DFT results

rhombohedral PbHgSSe (R3m) by PBEsol -> electron effective mass m* 0.21 m_e
rhombohedral La2BiAlO6 (R-3) by PBE -> electron effective mass m* 0.88 m_e
orthorhombic silicon(IV) selenide, +0.5% biaxial strain in the (100) plane by rev-vdW-DF2 -> electron effective mass m* 0.59 m_e
Cd4HfSnO8 (P2/m), at 2.5 GPa by PBEsol -> electron effective mass m* 0.18 m_e
orthorhombic dibarium silicate (Pnma), +0.75% biaxial strain in the (010) plane by PBEsol -> electron effective mass m* 0.55 m_e
monoclinic In8Te2Se3S3 (Cm) by r2SCAN+D3(BJ) -> electron effective mass m* 0.13 m_e
hexagonal dirubidium telluride (Rb2Te) (P63/mmc), at 1.5 GPa by SCAN -> electron effective mass m* 0.27 m_e
Ruddlesden-Popper distrontium stannate (I4/mmm), +1% biaxial strain in the (001) plane by r2SCAN -> electron effective mass m* 0.37 m_e
monoclinic stannic chloride (SnCl4) (P2/c) by optB88-vdW -> electron effective mass m* 0.67 m_e
orthorhombic GeSi3O8 (Cmmm) by PBE -> electron effective mass m* 0.42 m_e
K2NiF4-type Sr2ZrO4, -3% biaxial strain in the (001) plane by PBEsol (remark: doubtful) -> electron effective mass m* 0.49 m_e
monoclinic WSeTe (Cm) by rVV10 -> electron effective mass m* 0.59 m_e